Calculated properties

monoclinic PdTa$_{2}$Ge$_{2}$ (#12) | DFT-LDA | theoretical E$_{g}$ 0.00 eV
orthorhombic SNF$_{3}$ (#62) | HSE06+D3(BJ) | theoretical E$_{g}$ 6.08 eV
In3Al3As4P2 (Cm), at 0.5 GPa | evGW@r2SCAN | theoretical E$_{g}$ 1.91 eV
monoclinic Ti$_{3}$NbFe (#12), at 2 GPa | GGA-PBEsol | theoretical E$_{g}$ 0.00 eV